Calculated properties

According to r2SCAN+rVV10, a surface Zn atom (bonded to 4 O; 1.1 Å below the adsorbate-free surface's top heavy atom) beside the adsorbed product of the step AlMe2* → AlMe* + Me* (earlier: AlMe3 monomer dissociates at its bond to Me) on bare wurtzite ZnO(10-10) (coverage 0.75 per nm²) (remark: the product may have lower forms) has a length of the shortest zinc–oxygen bond of 1.90 Å and a max. Zn-O bond distance of 2.06 Å.